First-principles data

Hf5Al4 (P6_3/mcm)
functional: GGA-PBEsol
volume: 19 Å³ per atom

Sc2GaAlN4 (P4mm)
functional: HLE17
hole mass (harmonic mean over directions): 0.414 m_e

Ge2SnS2Te (P-3m1)
functional: HSE
remark: doubtful: it includes the strain energy of another functional's geometry
formation energy: -0.1 eV per atom

C (R-3m), -1% uniaxial strain along [0001]
functional: r2SCAN+rVV10
lattice constant a: 2.455 Å
lattice constant c: 20.29 Å
density: 2.260 g/cm³
mean distance to the nearest neighbour: 1.417 Å
shortest distance from C to its first shell of neighbours: 1.417 Å
longest distance from C to its first shell of neighbours: 1.417 Å
expt.: unstrained C (phase not stated): density = 2.25 g/cm³ (black form)

NiAu4Cu3 (Pmmm)
functional: LDA
remark: doubtful: it includes the strain energy of another functional's geometry
formation energy: 0.0 eV per atom

CaInBr3 (Pnma)
functional: r²SCAN
mean electron effective mass: 0.65 electron masses

GaAl5P4As2 (Cm), +1% isotropic strain within the (001) plane
functional: GFN1-xTB (tight binding)
volume: 22 Å³ per atom

Mg2Y3Ga (P-3m1)
functional: SevenNet-l3i5 (machine-learned potential)
elastic constant C44: 14.83 GPa
Poisson's ratio (Hill average): 0.335
longitudinal speed of sound in a polycrystal: 4.143 km/s
transverse speed of sound in a polycrystal: 2.063 km/s
elastic Debye temperature: 234.2 K

CaK2Se2 (P-3m1), +1.6% isotropic strain within the (10-10) plane
functional: MS0
remark: doubtful
hole mass (harmonic mean over directions): 2.611 m_e

Ga3B3As4P2 (P3m1)
functional: TASK
hole mass (harmonic mean over directions): 0.246 m_e

cubic perovskite NaNbO3
functional: evGW0@r2SCAN
computed band gap: 3.1 eV
expt.: band gap = 3.29 eV (cubic perovskite)

AuZn8 (I4/mmm)
functional: PET-MAD-S 1.6 (machine-learned potential)
elastic constant C44: 8.03 GPa
Poisson's ratio (Hill average): 0.425
longitudinal speed of sound in a polycrystal: 3.365 km/s
transverse speed of sound in a polycrystal: 1.218 km/s
elastic Debye temperature: 168.7 K

Pb4Hg2SeTe5 (Cm)
functional: M08-HX
computed smallest direct gap: 3.428 eV

La2S2Te (R3m)
functional: rev-vdW-DF2
shear modulus (Hill average): 11.36 GPa
Young's modulus (Hill average): 30.30 GPa
elastic constant C11: 70.72 GPa
elastic constant C12: 26.29 GPa
elastic constant C13: 22.72 GPa

Pt6InAl (P4/mmm)
functional: GGA-PBEsol
lowest optical phonon at the zone centre (negative if imaginary): 73.51 cm⁻¹

SrMg2Sb2O8 (R-3), under biaxial strain of +2.25% in the (0001) plane, other dimensions fixed
functional: r²SCAN
hole mass (harmonic mean over directions): 2.938 m_e
energy relative to the unstrained cell: 8.658 meV/atom
mean in-plane stress, positive in tension: 4.792 GPa

CoIrAl2Cu2 (C2/m)
functional: LDA
remark: doubtful: it includes the strain energy of another functional's geometry
formation energy: -0.3 eV per atom

MnSnPAs (I2_12_12_1)
functional: GGA-PBEsol
remark: not the ground state
volume: 22 Å³ per atom

Hf4AuCu2Ga (R-3m)
functional: GGA-PBEsol
formation energy: -0.3 eV per atom

Ba2Ir3O8 (C2/m), +1.2% isotropic strain within the (001) plane
functional: r²SCAN
longest distance from Ir to its first shell of neighbours: 2.108 Å
strain normal to the (001) plane: -1.201 %

BaFe2Ga5 (Immm)
functional: r²SCAN
volume: 19 Å³ per atom

SbAs5S3Se6 (Cm), -3% strain applied along the [100] axis
functional: HSE06+D3(BJ)
computed band gap: 0.9 eV

BaCaTi2O6 (Amm2), -3% isotropic strain within the (010) plane
functional: rigid-ion Morse (force field)
remark: doubtful
energy relative to the unstrained cell: 25.79 meV/atom
mean in-plane stress, positive in tension: -11.89 GPa

Cu2TiTe3 (P21/m)
functional: HSE06+D3(BJ)
remark: doubtful: the gap is so narrow that the bands may be inverted
hole mass (harmonic mean over directions): 0.222 m_e